Q: What does PBEsol on HSE06 geometries give for C on Si's site (charge 0; 2.0 Å into the 4H-SiC from the interface; nearest its centre are C at 0.0 Å, C at 1.7 Å and C at 1.7 Å) in a stack of SiO2 film on (1-100)-oriented 4H-SiC (remark: atoms' shifts narrowly missed their lab check; one small model of the interface)?
A: The defect-induced initial-state C 1s binding-energy shift averaged over 4 atoms 1.7 Å from the defect center is 0.72 eV, the initial-state Si 2p binding energy shift due to the defect, for a single atom 2.9 Å from the defect centre is -0.02 eV, the initial-state ΔBE(Si 2p) due to the defect (avg. of 2 atoms, lower ΔBE of 2 site types 3.0 Å from defect center) is -0.07 eV, the mean initial-state Si 2p core-level shift (CLS) in binding energy due to the defect for 5 atoms at 3.0 Å from its centre (higher in value of 2 inequivalent sets there) is 0.00 eV, the defect-induced initial-state Si 2p binding-energy shift averaged over 3 atoms 3.1 Å from the defect center is 0.05 eV and the initial-state O 1s binding energy shift due to the defect, for a single atom 3.2 Å from the defect centre is -0.03 eV.